| crystal | space group | method | formation energy per atom [eV/atom] |
|---|---|---|---|
| Ti3Ni3PdAs4 | Pm, #6 | DFT (r2SCAN) | -0.74 |
| K3NaPu2O6 | C2/c, #15 | DFT (r2SCAN) | -2.58 |
| Ca2GaN | Cmcm, #63 | DFT (r2SCAN) | -0.77 |
| K8SnP4 | Fd-3m | r2SCAN+rVV10 | -0.48 |
| AgIn3Sn | Fmmm, #69 | DFT (r2SCAN) | 0.08 |
| Ca2PdPt4Ge3 | P-4m2, #115 | DFT (r2SCAN) | -0.79 |
| La2Mn2Ni15 | R-3m | DFT (r2SCAN) | -0.18 |
| CaMn16O32 | Pm, #6 | r2SCAN+U | -1.92 |